DFT results

monoclinic Rb2TeSOF4 [Cm, no. 8] by r²SCAN → highest Γ-point phonon frequency of the simulation cell 811.9 cm-1, excess enthalpy over a mechanical mixture of C2/m Rb2TeO2F4 and C2/m Rb2TeS2F4 15.15 meV per atom
orthorhombic K2Li2SnTe4 [Fmm2, no. 42], +2.4% (001) biaxial strain by r²SCAN → lattice parameter along the a axis 12.67 Å, b-axis lattice constant 12.80 Å, c 7.450 Å, D_calc 3.964 g cm⁻³, mean nearest-neighbour distance 2.986 Å, minimum distance from Sn to its nearest neighbors 2.775 Å
orthorhombic InAlGa2P2Bi2 [Amm2, no. 38] by r²SCAN → mean Al–neighbor distance (4 nearest neighbors) 2.595 Å
defect chalcopyrite CdAl2S4 by LAK → formation energy per atom -1.24 eV/atom